Calculated properties

Crystal  Symmetry  Case  Theory  Remark  Surface energy [J/m²]
Mg4ZnIn5(001) surface  P-1  13.5 Å thick layer  OFR2  doubtful: it includes the strain energy of another functional's geometry  0.64
Ga2Al2BAs5(11-20) surface  R3m  3.9 Å thick layer  hybrid DFT (HSE06)  -  0.47
MoIr5(010) surface  C2/m  3.8 Å thick layer  DFT (r2SCAN)  -  3.20
Hf4Sb2AsP  P-3m1  (11-20) surface, 3.8 Å film  DFT (PBEsol)  -  1.23
ZrNiAl-type ScRuSi(10-10) surface  -  17.8 Å thick layer  PET-MAD-S 1.6 (machine-learned potential)  -  2.29
MgTe2  Pnnm  (010) surface, 17.6 Å film  HISS+SOC  doubtful: it includes the strain energy of another functional's geometry  0.31
Mg3PtPd(110) surface  Cmcm  8.8 Å thick layer  DFT (r2SCAN)  -  1.23
RhSbO4(010) surface  P21/c  9.2 Å thick layer  DFT (PBEsol)  -  1.37
BaMnIrAs2  I-4m2  (100) surface, 7.9 Å film  hybrid DFT (HSE06)  not the ground state; doubtful: it includes the strain energy of another functional's geometry  0.62
Mg2NbIr  F-43m  (110) surface, 13.5 Å film  r²SCAN+rVV10  doubtful: it includes the strain energy of another functional's geometry  1.95
Ag4SbSe4(110) surface  C2/m  7.4 Å thick layer  rMS-RPBEl  doubtful: it includes the strain energy of another functional's geometry  0.10
VTi3C3N  R3m  (11-20) surface, 7.5 Å film  HISS  doubtful: it includes the strain energy of another functional's geometry  3.72
RhCoPt2(11-20) surface  R-3m  5.4 Å thick layer  HSEsol  doubtful: it includes the strain energy of another functional's geometry  2.33
Cd2OS(110) surface  I-42d  7.7 Å thick layer  MS2  doubtful: it includes the strain energy of another functional's geometry  0.57
BaZn2Al(11-20) surface  R-3m  8.8 Å thick layer  r²SCAN+SOC  doubtful: it includes the strain energy of another functional's geometry  0.69
rock-salt YS  Fm-3m  (001) surface, 16.4 Å film  r²SCAN+SOC  doubtful: it includes the strain energy of another functional's geometry  0.68
NbPt2Pd6  C2/m  (001) surface, 5.9 Å film  DFT (PBEsol)  -  1.79
In4Sn5(010) surface  C2/m  4.8 Å thick layer  DFT (r2SCAN)  -  0.32
Y5CS5(100) surface  C2/m  5.7 Å thick layer  HSE12  doubtful: it includes the strain energy of another functional's geometry  1.44
CaMgIn(100) surface  P4/nmm  4.4 Å thick layer  DFT (LDA)  doubtful: it includes the strain energy of another functional's geometry  0.80
RuCo6  R-3  (10-11) surface, 4.1 Å film  hybrid DFT (HSE06)  doubtful: it includes the strain energy of another functional's geometry  2.11
TaAgS2(10-10) surface  P63/mmc  5.7 Å thick layer  HISS+SOC  doubtful: it includes the strain energy of another functional's geometry  1.09
YScCr2O8(100) surface  I-4m2  6.9 Å thick layer  DFT (r2SCAN)  -  0.57
CoCu2Al4(11-20) surface  R-3m  4.1 Å thick layer  SevenNet-0 (machine-learned potential)  -  1.36
Hf2NiP  P21/m  (010) surface, 3.6 Å film  DFT (r2SCAN)  doubtful: it includes the strain energy of another functional's geometry  2.35
RuCo2PtAl4(11-20) surface  R-3m  6.2 Å thick layer  DFT (r2SCAN)  -  2.14
ScIn3GaN5(100) surface  Imm2  3.4 Å thick layer  HISS  doubtful: it includes the strain energy of another functional's geometry  1.11
TbNiSb2(100) surface  P4/nmm  6.4 Å thick layer  MACE-MPA-0 (machine-learned potential)  -  0.80
Y6Sb5Se  C2/m  (010) surface, 19.2 Å film  hybrid DFT (HSE06)  doubtful: it includes the strain energy of another functional's geometry  1.16
Mg2ZnO3(010) surface  Ama2  7.9 Å thick layer  DFT (PBEsol)  -  0.83
Ni3AgSn2Bi(010) surface  Cm  8.3 Å thick layer  PET-OMat-S (machine-learned potential)  -  0.84
CsCl-type SmTl(110) surface  -  8.2 Å thick layer  DFT (PBEsol)  -  0.70